Q: What does HSE give for a (001)-cut slab of ZnSr (about 12 Å thick, with Hg for the outermost Zn)?
A: The N(E) within ~0.2 eV of E_F is 0.683 states/eV per atom.